r²SCAN+U+rVV10 predicts that Bi$_2$FeO$_6$ [No. 150] has a magnetic moment of 0.50 μB/atom. HSE gives Sr2Ta2O7 [Cmcm] a magnetic moment of 0.00 μB/atom. r²SCAN predicts that spinel Tm$_2$MgS$_4$ (remark: 4f moments left out) has a magnetic moment of 0.00 μB/atom. r²SCAN+U+rVV10 gives Ni(OH)F [No. 160] (remark: the magnetic order is undecided) a magnetic moment of 0.00 μB/atom. r²SCAN predicts that Sc$_5$Si$_2$Bi$_2$ [No. 64] has a magnetic moment of 0.00 μB/atom. HSE06+D3 predicts that AgCuCdSnSe$_4$ [No. 82] has a magnetic moment of 0.00 μB/atom. r²SCAN+D4 predicts that Rh$_2$Cu [No. 164] has a magnetic moment of 0.00 μB/atom. r²SCAN+rVV10 predicts that Fe$_2$S$_3$ [No. 9] has a magnetic moment of 0.00 μB/atom. r²SCAN gives MnPdO4 [P21/c] a magnetic moment of 0.00 μB/atom. r²SCAN gives Ta$_2$N [No. 162] a magnetic moment of 0.00 μB/atom. HSE gives Y$_3$NTe$_3$ [No. 14] a magnetic moment of 0.00 μB/atom. r²SCAN+rVV10 predicts that Ta2VS6 [Cm] has a magnetic moment of 0.00 μB/atom. r²SCAN predicts that Ti$_4$VN$_4$ [No. 87] has a magnetic moment of 0.15 μB/atom. r²SCAN predicts that Bi$_3$Nb$_{12}$WO$_{36}$ [No. 1] has a magnetic moment of 0.02 μB/atom. r²SCAN predicts that ErSi [No. 62] (remark: 4f moments left out) has a magnetic moment of 0.00 μB/atom. HSE06+D3 gives TiTe7S16 [R-3m] a magnetic moment of 0.00 μB/atom. r²SCAN+rVV10 predicts that La$_3$BiO$_2$ [No. 139] has a magnetic moment of 0.00 μB/atom. r²SCAN predicts that Ca$_2$SiN$_2$ [No. 135] has a magnetic moment of 0.00 μB/atom. r²SCAN gives Rh3Sn [P63/mmc] a magnetic moment of 0.00 μB/atom. r²SCAN predicts that Zr$_2$N [No. 162] has a magnetic moment of 0.00 μB/atom. r²SCAN gives Cd$_2$TiO$_4$ [No. 55] a magnetic moment of 0.00 μB/atom. r²SCAN gives Na$_6$PdSi$_2$ [No. 166] a magnetic moment of 0.00 μB/atom. r²SCANh predicts that PbMg$_{15}$Zn$_8$Se$_{16}$S$_8$ [No. 1] has a magnetic moment of 0.00 μB/atom. r²SCAN+rVV10 gives Hg$_8$Cd$_{15}$MoSe$_{16}$S$_8$ [No. 1] a magnetic moment of 0.00 μB/atom.